According to DD-PBE0 on HSE06 geometries, the N(O)–Cuᵢ complex in alpha-alumina (charge +1, spin 1/2, about C1 symmetry, nucleus: O with 4 Al at 1.89 to 2.12 Å and 1 Cu at 2.04 Å, 2.04 Å from the atom with the most spin) has a ¹⁷O isotropic hyperfine coupling constant of -15.7 MHz, an electron–nuclear dipolar coupling constant T for ¹⁷O (A∥ = A_iso + 2T) of -6.55 MHz, a CQ(¹⁷O) of 2.32 MHz and a N↑ − N↓ in the atom's Voronoi cell of 0.029 electrons. According to DD-PBE0 on HSE06 geometries, the N(O)–Y(Hf) complex in monoclinic hafnium oxide (charge -1, spin 1/2, on the O site with 4 Hf at a mean 2.20 Å, about C1 symmetry, nucleus: O with 2 Hf at 2.00 to 2.08 Å and 1 Y at 2.16 Å, 2.67 Å from the atom with the most spin) (remark: this charge is never the stable one) has a ¹⁷O isotropic hyperfine coupling constant of -7.07 MHz, an electron–nuclear dipolar coupling constant T for ¹⁷O (A∥ = A_iso + 2T) of -4.49 MHz, a CQ(¹⁷O) of -1.04 MHz and a N↑ − N↓ in the atom's Voronoi cell of 0.025 electrons. According to PBEsol on HSE06 geometries, the Sn(Si)–Cuᵢ complex in α-quartz silica (charge +2, spin 1/2, about C1 symmetry, nucleus: O with 1 Si at 1.67 Å, 1 Sn at 1.97 Å and 1 Cu at 2.09 Å, 2.09 Å from the atom with the most spin) has a ¹⁷O isotropic hyperfine coupling constant of -35.2 MHz, an electron–nuclear dipolar coupling constant T for ¹⁷O (A∥ = A_iso + 2T) of -11.6 MHz, a CQ(¹⁷O) of 5.60 MHz and a N↑ − N↓ in the atom's Voronoi cell of 0.068 electrons. According to HSE, Y(Zr) in monoclinic zirconia (charge 0, spin 1/2, about C1 symmetry, nucleus: O with 3 Zr at 2.06 to 2.18 Å, 2.68 Å from the atom with the most spin) (remark: a lower, rearranged state exists) has a ¹⁷O isotropic hyperfine coupling constant of -9.88 MHz, an electron–nuclear dipolar coupling constant T for ¹⁷O (A∥ = A_iso + 2T) of -10.5 MHz, a N↑ − N↓ in the atom's Voronoi cell of 0.061 electrons, a s contribution to the site's PAW-sphere spin magnetisation of 0.002 electrons and a Np↑ − Np↓ in the atom's PAW sphere of 0.055 electrons. At the PBEsol on HSE06 geometries level, Os(Mg) in MgO (magnesium oxide) (charge +1, spin 1/2, about D4h symmetry, nucleus: O with 1 Os at 2.07 Å and 5 Mg at 2.13 to 2.16 Å, 2.07 Å from the atom with the most spin, mean of 4 alike) shows a ¹⁷O isotropic hyperfine coupling constant of -1.12 MHz, an electron–nuclear dipolar coupling constant T for ¹⁷O (A∥ = A_iso + 2T) of -9.54 MHz, a CQ(¹⁷O) of -3.80 MHz and a N↑ − N↓ in the atom's Voronoi cell of 0.063 electrons. According to HSE, the Be(Ga)–Sn(Ga) complex in β-gallium oxide [C2/m, no. 12] (charge +1, spin 1/2, on the Ga site with 4 O at a mean 1.84 Å and the Ga site with 6 O at a mean 2.00 Å, about Cs symmetry, nucleus: O with 1 Be at 1.95 Å and 2 Ga at 2.10 Å, with the most spin) has a ¹⁷O isotropic hyperfine coupling constant of -51.2 MHz, an electron–nuclear dipolar coupling constant T for ¹⁷O (A∥ = A_iso + 2T) of -133 MHz, a CQ(¹⁷O) of -14.3 MHz, a ηQ of 0.05, a N↑ − N↓ in the atom's Voronoi cell of 0.917 electrons and a s contribution to the site's PAW-sphere spin magnetisation of 0.013 electrons. At the PBEsol on HSE06 geometries level, the F(O)–v(Hf) complex in hafnon (hafnium silicate) (charge 0, spin 1/2, about C1 symmetry, nucleus: O with 1 Si at 1.69 Å and 1 Hf at 2.39 Å, with the most spin) (remark: this charge is never the stable one) shows a ¹⁷O isotropic hyperfine coupling constant of -17.2 MHz, an electron–nuclear dipolar coupling constant T for ¹⁷O (A∥ = A_iso + 2T) of -91.6 MHz, a CQ(¹⁷O) of -9.40 MHz and a N↑ − N↓ in the atom's Voronoi cell of 0.631 electrons. At the r²SCAN on HSE06 geometries level, F on O's site next to N on O's site in anatase TiO2 [I41/amd] (charge +1, spin 1/2, about Cs symmetry, nucleus: O with 3 Ti at 1.81 to 2.06 Å, 2.55 Å from the atom with the most spin) (remark: this charge is never the stable one; in a test radical the isotropic part was over 25% off the all-electron value) shows a ¹⁷O isotropic hyperfine coupling constant of -1.80 MHz and an electron–nuclear dipolar coupling constant T for ¹⁷O (A∥ = A_iso + 2T) of -1.70 MHz. According to PBEsol on HSE06 geometries, the Mg(Hf)–W(Hf) complex in ordered Hf₀.₅Zr₀.₅O₂ [Pc, no. 7] (polar orthorhombic phase, Hf and Zr in alternate (001) planes, charge -2, spin 1, about C1 symmetry, nucleus: O with 1 W at 2.09 Å, 2 Zr at 2.16 to 2.25 Å and 1 Hf at 2.24 Å, 2.09 Å from the atom with the most spin) has a ¹⁷O isotropic hyperfine coupling constant of 1.81 MHz, an electron–nuclear dipolar coupling constant T for ¹⁷O (A∥ = A_iso + 2T) of 1.80 MHz and a N↑ − N↓ in the atom's Voronoi cell of 0.066 electrons. According to HSE, Y(Zr) in zircon (ZrSiO₄) (charge +1, spin 1, about C1 symmetry, nucleus: O with 1 Si at 1.66 Å and 2 Zr at 2.22 to 2.29 Å, 6.87 Å from the atom with the most spin) has a ¹⁷O isotropic hyperfine coupling constant of -24.9 MHz, an electron–nuclear dipolar coupling constant T for ¹⁷O (A∥ = A_iso + 2T) of -27.8 MHz, a N↑ − N↓ in the atom's Voronoi cell of 0.336 electrons, a s contribution to the site's PAW-sphere spin magnetisation of 0.008 electrons and a Np↑ − Np↓ in the atom's PAW sphere of 0.290 electrons. At the r²SCAN on HSE06 geometries level, the Si(La)–v(O) complex in hexagonal lanthanum oxide [P-3m1, no. 164] (charge 0, spin 1/2, on the O site with 4 La at a mean 2.39 Å, about Cs symmetry, nucleus: O with 4 La at 2.36 to 2.41 Å, 4.66 Å from the atom with the most spin) (remark: this charge is never the stable one; in a test radical the isotropic part was over 25% off the all-electron value) shows a ¹⁷O isotropic hyperfine coupling constant of -2.35 MHz and an electron–nuclear dipolar coupling constant T for ¹⁷O (A∥ = A_iso + 2T) of -1.91 MHz.